1. rhombohedral IrLiF6(10-10) surface (R-3, No. 148), d_slab = 4.5 Å: HISS (remark: doubtful: this k-mesh is coarse for a metal) E_vac − E_CBM 7.52 eV